{"formula": "reaction Al(C2H5)(acac)* → Al(acac)* + C2H5* on Al-terminated NiAl(100)", "case": "acac: acetylacetonate", "xc": "optB88-vdW//rev-vdW-DF2", "remark": "the same calculation in rev-vdW-DF2 missed its lab check; the barrier may be far too high, as the top wasn't joined to the reactant; no saddle, as the path falls straight to the products", "energy barrier of the proposed pathway from the adsorbed reactant [eV]": 1.15}